Mn3Nb6O11 (P-3m1, no. 164) by r2SCAN -> density 6.13 g/cc, decomposition energy (negative if stable) -37 meV/atom, cohesive energy 6.35 eV per atom
CoCu5Sc6 (Immm, no. 71) by r2SCAN -> ΔH_f -0.27 eV per atom
cubic niobium carbide by r2SCAN+rVV10 -> bulk modulus 317 GPa; vs lab value: bulk modulus = 296 GPa
AsGeSe (Pnna, no. 52) by G₀W₀@r2SCAN (with r2SCAN's spin-orbit coupling added) -> calculated smallest direct gap from G0W0 with spin-orbit coupling 2.62 eV, calculated energy of the minimum direct gap above E_g in G₀W₀ with SO coupling 0.10 eV
Bi2PbPo2S2 (R-3m, no. 166) by the study of doping limits (r2SCAN+rVV10, against HSE06's band edges) -> n-type dopability limit below the conduction-band minimum (CBM) -0.34 eV, p-type doping limit above the VBM 0.39 eV
Ge6Ru7Zr4 (Im-3m, no. 229) by r2SCAN -> net magnetic moment μ 0.00 μB/atom
Heusler Rh2CuSn (Fm-3m), (110) surface by r2SCAN -> r²SCAN adsorption energy of C 1.734 eV, CH3 adsorption energy using the regularized-restored SCAN (r²SCAN) functional 0.62 eV, difference in adsorption energy (C minus CH3) at the r2SCAN level 1.11 eV
Gd3OSn (Pm-3m, no. 221) by r2SCAN -> net magnetic moment μ 0.00 μB/atom
K4O12SrU3 (Im-3m, no. 229), Sc replacing Sr by the study of a defect in HSE06 (with r2SCAN's lattice and size correction) -> HSE06 donor charge transition level below the conduction band minimum 1.52 eV, distance of the deepest charge transition level from the closer band edge, calculated with HSE06 1.52 eV
CdSb2 (I4122), interstitial Cl by a hydrogen-like model (on r2SCAN+rVV10's band mass) (remark: a hydrogen-like estimate) -> depth of the donor charge transition level from the CBM 0.00 eV, deepest defect energy level (above the VBM or below the CBM, whichever is closer) 0.00 eV
Sr2Pd2Sn (C2/c) by r2SCAN+rVV10 -> volume 25.1 Å3/atom
Bi3O6Sm (R3, no. 146) by r2SCAN -> volume 16.2 Å3/atom
CoNiSi3 (P63mc, no. 186) by r2SCAN -> volume 12.7 Å3/atom
AsO3Pr (1 0 1) (P21/c, no. 14) by r2SCAN+rVV10 (remark: 4f levels left out) -> depth of the valence band maximum below the vacuum level in semilocal DFT 6.35 eV, E_vac − E_CBM (semilocal DFT) 2.84 eV
Bi2BrLuO4 (P4/mmm, no. 123) by r2SCAN+rVV10 -> density 9.07 g/cc, decomposition energy (negative if stable) -62 meV/atom, cohesive energy 4.99 eV per atom
InO3Si (P-31m, no. 162) by r2SCAN -> net magnetic moment μ 0.00 μB/atom